Formula	Space group	System	Method	Result
Bi2 Th1	P4/nmm, no. 129	-	PET-OMat-S (machine-learned potential)	formation energy per atom -0.5 eV/atom
Bi1 Sb3 Te6	-	ultrathin sheet	LDA	ionisation energy 5.2 eV
Nb1 P1 S1	Immm, no. 71	neutral missing Nb atom, 30-atom supercell, referenced to the pure elements	PET-OMat-S (machine-learned potential)	defect formation enthalpy ΔH<sub>f</sub> 3.1 eV
Co2 Ni1 Si6	P-3m1, no. 164	As atom occupying a Si lattice site (next to 4 Co), 1 in every 24 substituted	optB88-vdW	D(E) averaged from about 0.4 eV below to about 0.4 eV above E<sub>F</sub> 0.241 states/eV per atom